| formula | space group | theory | result | measured |
|---|---|---|---|---|
| CaLa2Ru6P6 | Immm | r2SCAN meta-GGA | real part of the relative permittivity at 633 nm 5.4; Im(ε) at 633 nm 15 | - |
| NiPSe3 | C2/m | r2SCAN+rVV10 | electric field gradient (EFG) Vzz at nickel nuclei -0.36 ×10²¹ V/m²; asymmetry parameter of the electric field gradient at Ni 0.94; abs(CQ) for Ni 1.42 MHz; highest ν_NQR(Ni) 0.806 MHz; electric field gradient (EFG) Vzz at phosphorus nuclei -0.79 ×10²¹ V/m²; asymmetry parameter of the electric field gradient at P 0.09 | - |
| HoAu | Pm-3m | r2SCAN meta-GGA | stiffness matrix element C11 147 GPa; stiffness matrix element C12 77.6 GPa; stiffness matrix element C44 37.1 GPa | - |
| Hf2MoGa | P4/mmm | r2SCAN meta-GGA | average interband ε₂ between 800 and 2500 nm 27 | - |
| ordered Ba0.5Sr0.5MoO3 | I4/mmm | r2SCAN+U | formation energy per atom -2.61 eV/atom | - |
| SrPdAg4 | P-6m2 | r2SCAN meta-GGA | unscreened Drude plasma energy 5.59 eV; minimum Drude plasma frequency over polarization directions 5.29 eV; lowest plasmon energy 6.28 eV; quasi-static Q_LSPR (−ε1/ε2) at 633 nm 1.7; solar absorptance αs (opaque) 30 %; light transmittance τv of a 10 nm layer 53 % | - |
| SrCa2Ag | Pnma | r2SCAN meta-GGA | plasma energy 2.25 eV; root mean square (RMS) electron velocity on the Fermi surface 3.05 ×10⁵ m/s; electrical resistivity times electron MFP 32.8 ×10⁻¹⁶ Ω m²; smallest intraband plasma frequency 2.12 eV; largest intraband plasma frequency 2.37 eV; ρλ product along the best axis 31.7 ×10⁻¹⁶ Ω m² | - |
| LaY5Te6 | C2/m | r2SCAN+rVV10 | L* (CIELAB colour) 58; colour parameter a* 16; CIELAB yellow-blue coordinate b* 32; C* value in CIELAB color space 36 | - |
| Y8CP3Te4 | R-3m | r2SCAN+rVV10 | plasma energy 3.22 eV; root mean square (RMS) electron velocity on the Fermi surface 5.34 ×10⁵ m/s; electrical resistivity times electron MFP 26.5 ×10⁻¹⁶ Ω m²; smallest intraband plasma frequency 2.23 eV; largest intraband plasma frequency 3.61 eV; ρλ product along the best axis 21.1 ×10⁻¹⁶ Ω m² | - |
| Ba2NF | P-3m1 | r2SCAN meta-GGA | shear modulus μ 21.5 GPa; Young modulus 56.5 GPa; Poisson's ratio (μ) 0.31; ρ 5.75 g/cm^3; bulk modulus of elasticity 50.7 GPa; universal anisotropy index (5G_V/GR + KV/KR − 6) 0.73 | - |
| Cs3MgZn2F9 | P-3m1 | r2SCAN meta-GGA | volume 14.9 Å³ per atom | - |
| Y2Mn2O7 | Fd-3m | r2SCAN+U | number of 4d electrons per yttrium atom in filled states 1.1; occupied Y 4d band center relative to the valence band maximum -2.88 eV; number of 3d electrons per manganese atom in filled states 4.7; occupied Mn 3d band center relative to the valence band maximum -3.59 eV; number of 2p electrons per oxygen atom in filled states 4.9; occupied O 2p band center relative to the valence band maximum -2.32 eV | - |
| Ti3Ni4P4 | Pm | r2SCAN meta-GGA | absorption cross section per particle volume (C_abs/V) for a small sphere immersed in water, 400 to 700 nm 13 μm²/μm³; absorption cross section per particle volume (C_abs/V) for a small sphere immersed in water, 700 to 1350 nm 4.3 μm²/μm³ | - |
| Fe2InSnO6 | P1 | r2SCAN+U | number of 5s electrons per tin atom in filled states 0.7; occupied Sn 5s band center relative to the valence band maximum -8.08 eV; number of 5p electrons per tin atom in filled states 0.9; occupied Sn 5p band center relative to the valence band maximum -5.61 eV; number of 2p electrons per oxygen atom in filled states 5.1; occupied O 2p band center relative to the valence band maximum -4.17 eV | - |
| BaN | C2/m | r2SCAN+rVV10 | stiffness matrix element C46 -1.0 GPa | - |
| ZnNi2O4 | I41/amd | r2SCAN+U | mean Zn Bader volume 10.4 Å3; mean Ni Bader volume 7.5 Å3; mean O Bader volume 10.9 Å3 | - |
| AgFe3(SO4)2(OH)6 | R-3m | r2SCAN+U shifted to the HSE06 gap | zero-frequency electronic refractive index 1.80; ε∞ 3.24; refractive index at a wavelength of 589 nm 1.85; long-wavelength birefringence 0.041; 589 nm birefringence 0.051; constringence 22 | refractive index 1.8895 (argentojarosite, at 589 nm) |
| K2VBr4Cl2 | C2/m | r2SCAN+U+rVV10 | splitting between the top valence band and the next same-spin band 0.16 eV | - |
| TiTeSe4 | P2/m | r2SCAN+rVV10 shifted to the HSE06 gap | index of refraction along c at a wavelength of 589 nm 2.54; nb(589 nm) 2.79; index of refraction for a-polarized light (589 nm) 3.91 | - |
| BaIrAuBi2 | P21/m | r2SCAN+rVV10 | mean Ba Bader volume 26.6 Å3; mean Ir Bader volume 26.6 Å3; mean Au Bader volume 26.3 Å3; mean Bi Bader volume 26.3 Å3 | - |
| Mg | R-3m | r2SCAN meta-GGA | interband contribution to ε2 at 3 eV 1.8; interband contribution to ε2 at 5 eV 0.33 | - |
| V2NiPd6 | Fmmm | r2SCAN meta-GGA | shear modulus μ 73.9 GPa; Young modulus 195 GPa; Poisson's ratio (μ) 0.32; ρ 10.5 g/cm^3; bulk modulus of elasticity 182 GPa; universal anisotropy index (5G_V/GR + KV/KR − 6) 0.61 | - |
| LaAgBi2 | P4/nmm | r2SCAN+rVV10 | unscreened Drude plasma energy 4.49 eV; minimum Drude plasma frequency over polarization directions 1.69 eV; lowest plasmon energy 12.10 eV; solar absorptance αs (opaque) 45 %; light transmittance τv of a 10 nm layer 21 %; energy width ΔE of the hyperbolic window 0.57 eV | - |
| TiFeAl | Cmcm | r2SCAN meta-GGA | real part of the relative permittivity at 633 nm 2.9; Im(ε) at 633 nm 19 | - |